We ran r2SCAN+rVV10 on a surface Ru atom (bonded to H and 9 Ru; 1.2 Å below the adsorbate-free surface's top heavy atom; one of 3 alike) beside intact adsorbed Hf(NEt2)4 on Ru(0001)-p(2×2)-O (θ = 1/4, hcp sites) (coverage 0.57 × 10¹⁴ cm⁻²) and found that its d_Ru-H is 1.87 angstrom, its min. Ru-Ru bond distance is 2.56 angstrom and its longest Ru–Ru bond is 2.72 angstrom.

We ran a mean-field microkinetic model on RPBE//rev-vdW-DF2 (worse than guessing on published processes) on thermal ALD of CuAl2 on Al/Cu-terminated θ-CuAl2(101) from Cu(P(CH3)3)(acac), then Al(C2H5)3 (doses: 10 Pa for 2 s then 100 Pa for 10 s, with 5 s purges, acac: acetylacetonate) (remark: this model missed its lab check; growth from the precursor alone may be false; the precursor already loosens a ligand as it lands; the model has no sink for the precursor's carbon, so any that stays limits growth; saturation is unsure, as dense layers rebuild the surface; no growth of CuAl2, with solid C favoured; that may be false, as this functional puts deposition too far uphill) and found that its net number of Al atoms deposited per unit area per cycle at 200 °C is 0.00 atoms/nm² and its net number of Cu atoms deposited per unit area per cycle at 200 °C is 0.00 atoms/nm².

We ran LAK on r2SCAN geometries on an In atom (bonded to 5 O; to 6 O without the defect; 2.49 Å from the defect) at an O vacancy (charge 0; the missing O was bonded to 4 In; nearest metals In at 1.9 Å, In at 2.3 Å, In at 2.5 Å, In at 2.7 Å and Zn at 3.1 Å) in amorphous indium zinc oxide with an atomic In:Zn ratio of 5:1 (remark: such values missed their lab check, which had only other elements; a learned potential made the glass; it may ionize in a larger cell) and found that its ¹¹⁵In quadrupole coupling C_Q (eQV_zz/h) is 320 MHz.

When an O atom (bonded to 1 In and 2 Ga; 3.99 Å from the defect) at interstitial H (charge -1; as a hydroxyl; nearest metals Ga at 2.4 Å, Ga at 2.4 Å, In at 2.8 Å, Ga at 2.9 Å and Ga at 3.0 Å) in a-InGaZnO (In:Ga:Zn = 1:2:1) is calculated with r2SCAN (remark: not checked against measurements; a learned potential made the glass; it may ionize in a larger cell; metals trap two of the electrons, and in HSE06 such forms are almost never as stable as charge +1; includes a lasting rearrangement of the glass; without the cell's charged background, about 0.2 eV higher per unit of positive charge; with the core hole its sign may differ), the initial-state O 1s binding energy relative to the average for oxygen in the defect-free film is -0.23 eV and the O 1s binding energy shift in the initial-state approximation, relative to the same atom without the defect is 0.07 eV.

When an O atom (bonded to 2 Ga and 1 Zn at 1.85 to 1.99 Å) in amorphous gallium zinc oxide with an atomic Ga:Zn ratio of 5:1 (pristine, quenched model 6) is calculated with r2SCAN (remark: such values missed their lab check; a learned potential made the glass), the ¹⁷O quadrupolar coupling constant C_Q is 5.00 MHz and the asymmetry parameter of the nuclear quadrupole interaction is 0.80.

We ran r2SCAN+rVV10 on SiH3(NiPr2) adsorbed on hydroxylated β-Ga2O3(010), with 5.8 terminal OH and 5.8 bridging OH per nm² (coverage 0.73 per nm², intact) and found that its min. d(H···N), H-bond with surface O-H as the donor is 2.00 angstrom, its largest-magnitude change in C-N bond length on adsorption (signed) is 0.019 angstrom, its largest-magnitude change in Si-H bond length on adsorption (signed) is -0.017 angstrom and its largest-magnitude change in Si-N bond length on adsorption (signed) is 0.016 angstrom.

When an Al interstitial (Al_i) in zincblende boron phosphide in F-43m (q = +2, 1 unpaired spin, without phonon-carrier scattering) is calculated with PBEsol (partly with r2SCAN force constants) + T-matrix and Boltzmann transport (remark: the same calculation in r2SCAN missed its lab check on dopants that give free carriers; leaves out scattering by the defect's spin or reorientation; from a small supercell, whose images affect the defect strongly; sensitive to a small gap between the defect's levels), the defect concentration at which κ_latt(300 K) is 10% below its defect-free value is 4.5e+18 cm⁻³ and the defect concentration at which κ_latt(300 K) is 50% below its defect-free value is 7.1e+19 cm⁻³.

When an O atom (bonded to 3 In and 1 Zn; 3.31 Å from the defect) at an O vacancy (charge +2; the missing O was bonded to 2 In, 1 Ga and 1 Zn; nearest metals Ga at 2.1 Å, Zn at 2.4 Å, In at 2.4 Å, In at 2.7 Å and Ga at 3.0 Å) in a-InGaZnO (In:Ga:Zn = 2:1:2) is calculated with r2SCAN (remark: not checked against measurements; a learned potential made the glass; includes a lasting rearrangement of the glass; without the cell's charged background, about 0.2 eV higher per unit of positive charge; with the core hole its sign may differ), the initial-state O 1s binding energy relative to the average for oxygen in the defect-free film is 0.32 eV and the O 1s binding energy shift in the initial-state approximation, relative to the same atom without the defect is -0.04 eV.

When the reaction Si-N + H2S → Si-SH + H-N of one molecule with one Si-N bond in SiOCN glass (H atomic fraction 11%, model stoichiometry Si40O40N18C10H14) (transition state (‡), representative 1.81 Å Si–N bond, Si with 2 O and 2 N, departing N with 3 Si at 106° and 127° to the bond) is calculated with r2SCAN+rVV10 (remark: the glass is a bond-switching model), the imaginary frequency ω_i of the unstable mode in an otherwise rigid glass is 132 cm⁻¹, the interatomic distance from the attacked Si center to the leaving-group N is 2.12 angstrom, the interatomic distance from the attacked Si center to the S of the reacting molecule is 2.70 angstrom, the separation between the incoming molecule's S and the transferred H is 1.66 angstrom and the d(N_leaving–H_transferred) is 1.19 angstrom.

We ran ωB97M-V/C-PCM//B3LYP-D4 on Al–N bond cleavage in Al(OH)2(H2O)-NHAl(OH)2(H2O) (a cluster model of AlN) by H3PO4 in aqueous solution (explicit solvation by 3 further H2O, 1 mol dm⁻³ etchant, mechanism in which the metal first coordinates the new ligand) (remark: this method missed its lab check; the change with temperature is unreliable; the metal has fewer neighbors than in many solids, so may react far more easily than its film; the metal may hold too few waters; ωB97M-V's barriers on metals are below measured ones; forms with a further bridge, which can be much lower, were left out) and found that its log10 of the per-bond transition state theory rate in s⁻¹ at 80 °C in 1 M etchant is 4.0 and its log10 of the per-bond transition state theory rate in s⁻¹ at 160 °C in 1 M etchant is 5.8.

We ran r2SCAN molecular dynamics on the recoil ejection of Ga(OH) from the surface of GaN(0001) surface with OH on 75 % of the outermost Ga atoms and H2O on the remaining 25 % (11.01 eV center-of-mass recoil of Ga(OH) along the outward normal, with its Ga atom 2.34 Å below the highest atom and 3 Ga-N bonds to the substrate, cell area 1.05 nm², T = 0 K, one trajectory) and found that its magnetization integrated over the atomic spheres of the Ga(OH) at 151.3 fs is 0.00 μ_B and its magnetization integrated over the atomic spheres of the Ga(OH) at 193.3 fs is 0.00 μ_B.

When the Sb_n cluster (n = 2) on a clean wurtzite ZnO(10-10) slab (lowest-lying isomer found, unreacted with the support) is calculated with r2SCAN+rVV10 (remark: this method missed its lab check), the average adatom–adatom binding energy per atom of the cluster, isolated-adatom reference (positive = attractive) is 0.78 eV, the reaction energy for cluster(N) → cluster(N−1) + isolated adatom, all adsorbed is 1.56 eV and the per-atom atomisation energy of the adsorbed cluster into gas-phase atoms, leaving the clean slab is 2.59 eV.

We ran r2SCAN on oxygen interstitial at the 90-degree C-core basal-plane Shockley partial in silicon carbide in P6_3mc (4H polytype, Burgers vector 1/3⟨1-100⟩, line along ⟨11-20⟩, glide plane (0001), core structure: glide set, with the double-period reconstruction, one defect per 12.3 Å of line) and found that its O nearest-neighbour distance at the dislocation core (q = +1) is 1.76 angstrom, its Löwdin charge on O at the dislocation core in charge state +1 is -0.72 e, its core-centre distance of the minimum-energy site, charge +1 is 0.2 angstrom and its percentage excess in Voronoi volume, in the pristine core, at its preferred site in charge state +1 is -1.1 %.

We ran r2SCAN+rVV10//rev-vdW-DF2 on Ni(tmeda)Cl2* + AlH2* → Ni(tmeda)Cl* + AlH2Cl* on the Al-terminated Ni2Al3(10-11) surface (tmeda: tetramethylethylenediamine) (remark: the same calculation in rev-vdW-DF2 missed its lab check; a lower path, on which other bonds change too, may exist) and found that its activation energy E_a (reference: reactants adsorbed separately) is 0.69 eV.

When the (CH3)2NNH2 adsorbate on Rh(111) with an existing adlayer of 1.9 C5H4Me per nm² (A = 1.57 nm²) is calculated with RPBE//rev-vdW-DF2 (remark: the same calculation in rev-vdW-DF2 missed its lab check on clean surfaces), the energy of adsorption (negative = exothermic) is 0.18 eV.

When R3m γ-InSe with 6.25% Zn_In (Zn concentration 1.1×10²¹ cm⁻³) (no SOC, bulk layered, periodic neutral dopants at the undoped r2SCAN+rVV10 lattice constants, 3m site beside 3 Se and 1 In, lower half of the layer in z) is calculated with LAK on r2SCAN+rVV10 geometries (remark: not checked against measurements; another form is close in energy, and other methods may prefer it), the total magnetization per dopant atom is 0.67 μ_B, the on-site magnetic moment of zinc is 0.02 μ_B and the magnetization on the sites adjacent to Zn is 0.22 μ_B.

We ran LAK on r2SCAN geometries on a Ga atom (bonded to 5 O; 2.59 Å from the defect) at interstitial H (charge -1; as a hydroxyl; nearest metals Ga at 2.5 Å, Ga at 2.6 Å, Ga at 2.6 Å, In at 2.8 Å and In at 2.8 Å) in amorphous In-Ga-Zn oxide (In:Ga:Zn = 3:2:1) (remark: such values missed their lab check; a learned potential made the glass; it may ionize in a larger cell; metals trap two of the electrons, and in HSE06 such forms are almost never as stable as charge +1; includes a lasting rearrangement of the glass) and found that its C_Q(⁷¹Ga) is 21.4 MHz.

We ran HSE06 on Hf on Mg's site in MgO in Fm-3m (charge +1, spin 1/2, about D4h symmetry, nucleus: O with 1 Hf at 2.08 Å and 5 Mg at 2.14 to 2.17 Å, 2.08 Å from the atom with the most spin, mean of 2 alike) and found that its smallest-magnitude principal value of the ¹⁷O hyperfine tensor is 0.12 MHz, its intermediate-magnitude principal value of the ¹⁷O hyperfine tensor is 2.33 MHz, its ¹⁷O HFC principal value A_ii (greatest in magnitude) is 2.33 MHz and its core correction A_1c to the ¹⁷O Fermi-contact hyperfine coupling is -1.22 MHz.

When the reaction O-H* + Zr(OMe)4 → O-Zr(OMe)3* + MeOH (first ligand exchange) on hydroxylated monoclinic ZrO2(-111), with 4.5 bridging OH per nm² (1.33 nm² cell) is calculated with r2SCAN+rVV10 (remark: includes a rearrangement of the surface), the zero-point correction to the adsorption energy of the unreacted molecule is 0.01 eV.

When gaseous Cu(OEt) (name: ethoxocopper) is calculated with binary-encounter-Bethe (BEB) theory on G0W0 levels//ωB97X-D3(BJ) (remark: not checked against measurements), the total EI cross section (10 eV) is 0.236 Å², the total EI cross section (12 eV) is 0.760 Å², the total EI cross section (15 eV) is 1.94 Å², the total EI cross section (20 eV) is 4.29 Å², the total EI cross section (30 eV) is 7.70 Å² and the total EI cross section (50 eV) is 10.9 Å².

We ran PBEsol on r2SCAN geometries on Mg diffusing by the vacancy mechanism in titanium monosilicide in Pnma (on the Si site, paired with a V_Si, axes b < c < a) (remark: not checked against measurements; an upper bound; activation energies built on it missed their lab check) and found that its migration energy along [010] is 2.89 eV, its upper-bound activation energy for migration in three dimensions is 3.05 eV and its highest saddle-point energy for solute jumps, relative to the most stable solute–vacancy pair is 2.23 eV.

When a Ni interstitial (Ni_i) in α-alumina in R-3c (charge +3, spin 1/2, about Ci symmetry, nucleus: Ni with 6 O at 1.85 to 1.98 Å and 2 Al at 2.27 to 2.28 Å, part of the defect and with the most spin) is calculated with r2SCAN on HSE06 geometries (remark: not checked against measurements), the nickel-61 quadrupolar coupling constant C_Q is -43.1 MHz.

When Ga at the Σ17 (530)[001] symmetric tilt grain boundary in bcc Mo (one solute atom per 0.87 nm²) is calculated with PBEsol (remark: only its sign in r2SCAN was checked against measurements), the solute-induced change in the work of separation per solute atom in the Rice-Wang model, lowest-energy site on either fracture surface (negative = embrittling) is -1.40 eV.

When the etch step (*O)2SiF2 + H(g) → (*O)SiHF2 + *O• (H• breaking the Si-O back bond, from the Si side) on α-quartz SiO2(0001) with 9.7 F per nm² (1.44 nm² cell) is calculated with HSE06-D3(BJ)//r2SCAN+rVV10 with a CCSD(T) cluster correction (remark: this method missed its lab check on barriers; a lower path may exist; semilocal DFT tends to lower or remove radicals' barriers), the activation energy E_a with respect to the adsorbed reactant state is 2.79 eV, the transition-state energy minus the sum of the isolated reactant energies is 2.78 eV, the backward barrier is 0.72 eV and the overall energy barrier (largest rise from any state to a later one) is 2.79 eV.

We ran HSE06 on a pair made of W at the Hf position and a Hf vacancy (W_Hf–V_Hf) in monoclinic hafnium oxide (total spin moment of 1 μB in the +1 charge state and 0 μB in the 0 charge state, with a metastable structure in the 0 charge state) (remark: one charge is never the lowest (negative U); the host also self-traps holes; such energies were too low in their lab check) and found that its vertical emission energy for radiative hole capture at charge state 0 is 0.35 eV and its E_abs for hole photoemission to the valence band from q = +1 (vertical) is 3.43 eV.

When the reaction As4(g) → As4* (adsorption of a growth species) on bare (110) face of InP (simulation cell of area 1.47 nm²) is calculated with r2SCAN+rVV10 (remark: its k-points omit Γ, so the gap may be too wide), the E_HOMO of the slab before adsorption, referenced to the vacuum level is -5.62 eV, the lowest unoccupied orbital energy of the substrate slab before adsorption, relative to vacuum is -3.66 eV, the vacuum-aligned HOMO energy of the slab with the molecule adsorbed is -5.27 eV and the LUS of the slab with the adsorbed molecule vs. E_vac is -3.39 eV.

When Ni at the Ga position (Ni_Ga) in ordered Ga0.75Al0.25P in P-43m (ordered alloy, elemental reference states for all atomic chemical potentials) is calculated with r2SCAN with HSE06 band edges (remark: not checked against measurements), the defect formation energy with E_F halfway between the VBM and CBM is 1.57 eV and the equilibrium charge state for a mid-gap Fermi level is -1 e.

When a pair made of C at the As position and Si at the B position (C_As–Si_B) in zincblende boron arsenide (charge 0, C3v symmetry, local vibrational mode: the 6th highest of 9, mostly of atoms other than the defect's C and Si, in a phonon gap) is calculated with r2SCAN (remark: its lab check passed, but had no case like this), the ω_harm is 556 cm⁻¹.

When Sb on Si's site near the interface of SiO2 on Si(001) (model 3) (1.2 Å into the amorphous SiO2 from interface 2, at a site bonded to 4 O) is calculated with HSE06 (remark: one site in one model), the spin-only total magnetic moment of the supercell, charge state 0 is 1 μ_B, the nearest-neighbour distance of the Sb atom (Sb–O), q = 0 is 1.917 angstrom, the IAO charge on the antimony atom (q = 0) is 1.55 e and the largest atomic Hirshfeld spin population, on Si, charge state 0 is 0.43 μ_B.

We ran r2SCAN on a pair made of a Bi substitutional and a C substitutional (Bi_Ge–C_Ge) in germanium (at the measured lattice, charge -1, atom: Ge with 1 C at 1.98 Å and 3 Ge at 2.43 to 2.52 Å, 2.0 Å from the defect) and found that its net Bader charge on Ge in the ground state is 0.41 e and its Bader charge difference Δq of Ge (defective minus pristine crystal) is 0.41 e.

We ran ωB97M-V/SMD//B3LYP-D4 on the third intermediate in the aqueous cleavage of the Si-O bond of Si(OH)2F-OSiH3 (a cluster model of SiO2) by OH⁻ (6 further explicit waters, etchant at 1 mol/L, associative path; at this point: adduct) and found that its WBI of the Si–O bond to the leaving group is 0.52, its IAO charge on the central Si atom is 1.90 e and its leaving O atom charge (IAO) is -1.02 e.

When an O atom (neighbours Ga at 1.83 Å (which has 4 O), Zn at 1.89 Å (5 O), In at 2.16 Å (5 O); 2.97 Å from the defect) at an O vacancy (charge 0; the missing O was bonded to 2 In and 1 Ga; nearest metals Ga at 1.5 Å, In at 2.4 Å, In at 2.5 Å, Zn at 2.9 Å and Ga at 2.9 Å) in amorphous In-Ga-Zn oxide (In:Ga:Zn = 2:3:1) is calculated with HSE06 on r2SCAN geometries (remark: such values missed their lab check; a learned potential made the glass; the sign means little, as η is near 1), the ¹⁷O quadrupolar coupling constant C_Q is 4.53 MHz and the asymmetry parameter of the nuclear quadrupole interaction is 0.97.